First-principles data

Nb13Ta6Bi4O13 (001) in No. 99; r²SCAN; surface energy 0.4 J/m^2
Ni2B in I4/mcm, (101) surface, no spin; r²SCAN; surface energy 2.5 J/m^2
Bi2Rh2Sr (103) in No. 129; r²SCAN; surface energy 0.7 J/m^2
ordered Ta0.5Nb0.5N (10-11) in No. 174; r²SCAN; surface energy 2.9 J/m^2
CdCu2SiS4 (011) in No. 7; r²SCAN (remark: may be polar); surface energy 0.4 J/m^2
ordered K0.5Na4.5InO4 (110) in No. 62; r²SCAN (remark: may be polar); surface energy 0.8 J/m^2
Au5Li3S4 (10-11) in No. 166; r²SCAN; surface energy 0.3 J/m^2
Al2SrAs2 (10-10) in No. 194; r²SCAN; surface energy 0.7 J/m^2
Sc15Sb17S48 (201) in No. 1; r²SCAN; surface energy 0.4 J/m^2
Zn9Cu6Mg2Ca2 (10-11) in No. 166; r²SCAN; surface energy 1.1 J/m^2
ordered La2Hf0.5Ti0.5NbO3N3 (110) in No. 1; r²SCAN (remark: perhaps lowered by a distortion); surface energy 1.4 J/m^2
Ru3YB2 (20-21) in No. 191; r²SCAN+rVV10; surface energy 2.6 J/m^2
MgNb2Si2 in P4/mbm, (221) surface; r²SCAN; surface energy 2.0 J/m^2
Ir3Ge2Te (100) in No. 14; r²SCAN+rVV10; surface energy 0.8 J/m^2
nickel(II) stannate (10-14) in No. 148; r²SCAN+rVV10; surface energy 1.5 J/m^2
SnHfO4 (111) in No. 18; r²SCAN; surface energy 1.5 J/m^2
Ba3P (011) in No. 12; LDA (remark: perhaps lowered by a distortion); surface energy 0.4 J/m^2
Sn3PbO8 (11-20) in No. 148; r²SCAN+rVV10; surface energy 1.7 J/m^2
SnBi12O20 (110) in No. 197; r²SCAN; surface energy 0.6 J/m^2
TaSbO5 (010) in No. 9; r²SCAN; surface energy 1.4 J/m^2
Bi2NaSb3O11 (111) in No. 201; r²SCAN; surface energy 1.3 J/m^2
Ga2GeSbAs (011) in No. 44; r²SCAN+rVV10 (remark: may be polar); surface energy 1.0 J/m^2
TaTi2MgLiC2O3 (10-2) in No. 11; r²SCAN; surface energy 1.2 J/m^2
TiFeBiSrO6 (10-2) in No. 7; r²SCAN; surface energy 0.9 J/m^2